Calculated properties

With r2SCAN+rVV10, we obtain for Ir(111) in contact with bixbyite-type In2O3(110) an equilibrium interfacial distance d_0 of 1.77 Å.
Calculations on crystalline Re/amorphous HfO2, with 2 O/nm² at the interface with r2SCAN (remark: a learned potential made the glass; this method failed its lab check) yield an effective work function of 4.406 eV.